α-cristobalite SiO2(101) with 4.9 NH2 per nm², etch step (*O)2SiF2 + HF(g) + HF(g) → (*O)SiF3 + *OH + HF(g) (HF breaking the Si-O back bond, with a second HF as the proton's relay; once the site has reacted with 1 HF), 1.63 nm² cell; rev-vdW-DF2//r2SCAN+rVV10 (remark: r2SCAN+rVV10 missed its lab check on barriers; a higher saddle may lie on the way; the surface is metastable, as it has a lower form); activation barrier (from the adsorbed state): 1.30 eV; transition-state energy (relative to the separated reactants): 0.02 eV; reverse barrier (from the adsorbed products): 0.69 eV
amorphous In-Ga-Zn oxide (In:Ga:Zn = 3:1:1), O atom (bonded to 3 In; 2.69 Å from the defect) at interstitial H (charge -1; as H on metal; nearest metals Zn at 1.9 Å, In at 1.9 Å, In at 2.1 Å, In at 3.1 Å and In at 3.2 Å); HSE06 on r2SCAN geometries (remark: such values missed their lab check; a learned potential made the glass; usually not the lowest form at this charge; includes a lasting rearrangement of the glass); quadrupole coupling C_Q of ¹⁷O: 4.09 MHz
monoclinic HfO2 [P21/c], interstitial Ta, in its lowest form at each charge; HSE06 (remark: the supercell may bias an open shell's anisotropy; not checked against measurements); transition level above the valence band top at a hydrostatic volume change of -1.5% (+1/0): 4.619 eV; transition level above the valence band top at a hydrostatic volume change of +1.5% (+1/0): 4.652 eV; transition level above the valence band top at -2% biaxial strain in the (001) plane (+1/0): 4.816 eV; transition level above the valence band top at +2% biaxial strain in the (001) plane (+1/0): 4.529 eV; transition level above the valence band top at -1% strain under uniaxial stress along [100] (+1/0): 4.685 eV; transition level above the valence band top at +1% strain under uniaxial stress along [100] (+1/0): 4.573 eV
polar orthorhombic (Pca21) ZrO2 with N on 3.12% of the anion sites and compensating vacancies on 1.56% of the O sites, (001) film at +2% biaxial strain, Zr32O61N2 cell, uniform polarization reversal with the polar and spacer layers swapping roles; r2SCAN+rVV10 (remark: not checked against measurements); energy of the reversed state relative to the start, with the dopants left in place: 23.8 meV per formula unit; spontaneous polarization (half the charge switched along c): 43.1 μC/cm²